Computed values

Crystal	Case	Functional	Remark	Q$_{Bader}$ of Ni (ground state) [e]	Atoms-in-molecules (AIM) charge on Ni with the core vacancy present and its charge counted [e]
bare NiSi(010), in the setting Pnma, whose b is the shortest axis	surface Ni atom (bonded to 3 Si, and to N of the adsorbate; level with the adsorbate-free surface's top heavy atom) beside reacted NO (split into N (on Ni and Si) and O (on Si)), coverage 0.89 per nm²	r2SCAN on r2SCAN+rVV10 geometries	the thin slab distorts; the surface is metastable, as it has a lower form; other products may be lower	-0.21	0.11